| crystal | space group | case | theory | remark | energy of N2's fragments side by side by a learned potential, which relaxed the structures [eV] |
|---|---|---|---|---|---|
| MnCo3Al2 | P4/mmm | (110) surface | PET-MAD, on structures that it relaxed and DFT didn't | on (110), next to Al, Co and Mn | -2.48 |